Simulation summary

DFT-PBEsol run on Pd3CoPtNi5 (Pm), +3% biaxial strain in the (001) plane, other dimensions held finished: mean nearest-neighbour distance = 2.549 Å, shortest bond length from Ni to its first coordination sphere = 2.495 Å, distance from Ni to its farthest first-shell neighbor = 2.812 Å
HSE06+D3 run on C₆Cl₂N₂S₄ (P2₁/c, #14), +2.4% biaxial strain parallel to (001), zero out-of-plane strain finished: mean nearest-neighbour distance = 1.481 Å, shortest bond length from Cl to its first coordination sphere = 1.703 Å, distance from Cl to its farthest first-shell neighbor = 1.703 Å
DFT-r2SCAN run on Rh2PbAs (Pmc21), on the lattice of Rh2GeAs finished: mean nearest-neighbour distance = 2.388 Å, average of the 6 shortest interatomic distances from the Pb site = 2.568 Å
DFT-r2SCAN run on VCu (P4/mmm), on the lattice of VRh finished: mean nearest-neighbour distance = 2.645 Å, average of the 12 shortest interatomic distances from the Cu site = 2.671 Å
DFT-r2SCAN run on La₂YNi₉ (R3̄m, #166), applied [0001]–[11̄00] shear of +3.38% finished: mean nearest-neighbour distance = 2.528 Å, shortest bond length from Ni to its first coordination sphere = 2.389 Å, distance from Ni to its farthest first-shell neighbor = 2.638 Å
DFT-r2SCAN run on Y₃CuSnSe₇ (P6₃, #173), with the lattice vectors of La₃CuSnSe₇ finished: mean nearest-neighbour distance = 2.577 Å, average of the 9 shortest interatomic distances from the Y site = 3.193 Å
DFT-r2SCAN run on CrAlF₆ (Fm3̄m, #225), with the lattice vectors of MoAlF₆ finished: mean nearest-neighbour distance = 1.884 Å, average of the 6 shortest interatomic distances from the Cr site = 1.977 Å
DFT-PBEsol run on TiFe3PtNi (Pm), on the lattice of MnFe3PtNi finished: mean nearest-neighbour distance = 2.416 Å, average of the 13 shortest interatomic distances from the Ti site = 2.606 Å
r2SCAN+rVV10 run on β-tin selenide (Cmcm, #63), +2% [001] uniaxial strain, lateral dimensions fixed finished: mean nearest-neighbour distance = 2.700 Å, shortest bond length from Se to its first coordination sphere = 2.700 Å, distance from Se to its farthest first-shell neighbor = 3.036 Å
DFT-r2SCAN run on AuCuSe (Cmcm, #63), with the lattice vectors of AuCuS finished: mean nearest-neighbour distance = 2.356 Å, average of the 5 shortest interatomic distances from the Se site = 2.371 Å
DFT-HSE06 run on Cd₃Hg₂ZnTe₆ (P3m1, #156), +2.4% biaxial strain parallel to (0001), zero out-of-plane strain finished: mean nearest-neighbour distance = 2.839 Å, shortest bond length from Te to its first coordination sphere = 2.696 Å, distance from Te to its farthest first-shell neighbor = 2.878 Å
DFT-PBEsol run on Zn₉Se₈ (Fm3̄m, #225), with the lattice vectors of Co₉Se₈ finished: mean nearest-neighbour distance = 2.247 Å, mean distance between the Zn site and its first-shell neighbors = 2.390 Å
DFT-r2SCAN run on Rh3Te4 (C2/m), on the lattice of Ti3Te4 finished: mean nearest-neighbour distance = 2.684 Å, mean distance between the Rh site and its first-shell neighbors = 2.992 Å
DFT-r2SCAN run on La2CuO4 (Cmce), +1.5% shear strain between [001] and [100] finished: mean nearest-neighbour distance = 2.147 Å, shortest bond length from Cu to its first coordination sphere = 1.897 Å, distance from Cu to its farthest first-shell neighbor = 1.924 Å
DFT-r2SCAN run on PtRh₃Al₄ (Im3̄m, #229), with the lattice vectors of PtNi₃Al₄ finished: mean nearest-neighbour distance = 2.533 Å, average of the 8 shortest interatomic distances from the Rh site = 2.533 Å
DFT-HSE06 run on N-niobium pentoxide, -3.6% biaxial strain parallel to (001), zero out-of-plane strain finished: mean nearest-neighbour distance = 1.826 Å, shortest bond length from O to its first coordination sphere = 1.729 Å, distance from O to its farthest first-shell neighbor = 1.959 Å